Calculated properties

According to r²SCAN, BaPdIn₆ (space group P4/mmm, tetragonal) has a ρ_calc of 7.28 g/cc, a decomposition energy (negative if stable) of 12 meV/atom, a cohesive energy of 3.06 eV per atom and a DOS at the Fermi level of 0.30 per eV per atom.
According to r2SCAN+rVV10, Sc5Ru (space group C2/m) (no spin) has a ρ_calc of 4.11 g/cc, a cohesive energy of 4.83 eV per atom and a DOS at the Fermi level of 1.064 per eV per atom.